First-principles data

PBEsol+DMFT at 600 K with a fixed double counting predicts that Ti2MnSi2 (P4/mbm, #127) (double counting: fixed, kelvin: 600) has a magnetic ions' share of the states at the poorer edge of the gap by DMFT, taken as 0 if there is no gap or a wide band sets it of 0.0 %.
hybrid DFT (HSE06) predicts that CsInBr2 (Amm2, #38) has a computed band gap of 3.48 eV.
DFT (r2SCAN) gives Mn2FeCl6 (Pnnm, #58) a largest atomic moment of 4.40 μB, a magnetisation of 0.00 T and a lead of parallel spins over the best other order of -59 meV per magnetic atom.
DFT (r2SCAN) gives Sr2LaFe3O9 (P-3m1, #164) a net moment of 0.00 μB per atom.
DFT (r2SCAN) gives OsAl2 (I4/mmm) a density of 9.79 g/cm³, an energy above competing phases of -87 meV/atom and a cohesive energy of 5.73 eV/atom.
DFT (r2SCAN) gives Mn2Fe5Cu (P4/mmm, #123) a density of 7.55 g/cm³, a cohesive energy of 4.17 eV/atom and a states at Fermi level of 0.653 per eV per atom.
DFT (r2SCAN) gives Mn5P2Se2 (Pccm, #49) a net moment of 0.00 μB per atom.
evGW0 from r2SCAN predicts that β-lithium gallate has a least direct gap by evGW0 of 6.54 eV. Experiment gives it a band gap of 5.6 eV (orthorhombic).